Fe1 Pt4 Zn1 in P4/mmm, no. 123, (001) in-plane biaxial strain of -4.5%, no out-of-plane cell relaxation
functional: LDA
magnetic moment per atom: 0.49 μB/atom

Co1 Sb1 Ti2 in P21/m, no. 11, using the Zr2CoSb cell parameters
functional: r²SCAN
bulk modulus K: 50 GPa

O4 Sn2 Zr1 in P42/mbc, no. 135
functional: r²SCAN+D3(BJ)-ATM
calculated minimum direct band gap: 2.184 eV

Cd1 Y2 Zn2 in P4/mbm, no. 127
functional: PET-OMAD-S (machine-learned potential)
lowest ω_opt(Γ) (< 0 if imaginary): 64.67 cm⁻¹

Cd1 Cu2 Ge1 Te4 in C2, no. 5
functional: PBEsol
average volume per atom: 28.2 A^3/atom

Mn3 N2 Sc8 Sn1 in Amm2, no. 38, using the Sc8SnGe3N2 cell parameters
functional: HISS
calculated VBM–CBM gap: 0.00 eV

B4 Co3 Fe4 Pd1 in Amm2, no. 38
functional: PBEsol+DMFT
highest long-lived on-site d-electron moment in the paramagnetic (PM) phase: 1.045 μ_B
maximum short-time (τ = 0) d-shell moment: 2.002 μ_B
ratio of the quasiparticle effective mass to the band mass: 2.079

Hg1 Mg3 S3 Se1 in Amm2, no. 38
functional: PBEsol+U
calculated minimum direct band gap: 1.453 eV

Be1 Cu1 Ga1 Se3 in Cc, no. 9, (001) in-plane biaxial strain of +1%
functional: r²SCAN
average volume per atom: 20.5 A^3/atom

Pt2Cu3Al5 in P4/mmm
functional: HSE06
calculated VBM–CBM gap: 0.00 eV

Ge1 Hf1 Ir1 Mn1 in F-43m, no. 216
functional: PBEsol
isotropic shear modulus μ (Hill approximation): 78.03 GPa
Hill-averaged Young's modulus: 209.8 GPa
elastic stiffness constant C11: 354.4 GPa
elastic stiffness constant C12: 160.1 GPa
elastic stiffness constant C44: 67.35 GPa

Nb2Ni3 in I4/mmm
functional: r²SCAN
formation energy per atom: -0.12 eV/atom